Calculations on rhombohedral Mn₂CrVSe₆ (R3) with r²SCAN yield a ρλ figure of merit along the worst transport axis of 60.4 ×10⁻¹⁶ Ω m² and a degree of spin polarization of the current of 100 %.

Calculations on tetragonal Pt₇AlSi₂ (I4/mmm) with r²SCAN yield a ρλ figure of merit along the worst transport axis of 20.1 ×10⁻¹⁶ Ω m².

With r²SCAN, we obtain for orthorhombic PtSe₂ (Cmcm) a ρλ figure of merit along the worst transport axis of 168 ×10⁻¹⁶ Ω m².

Calculations on CaLa2Cu (P4mm) with r²SCAN yield a ρλ figure of merit along the worst transport axis of 24.4 ×10⁻¹⁶ Ω m² and a degree of spin polarization of the current of -10 %.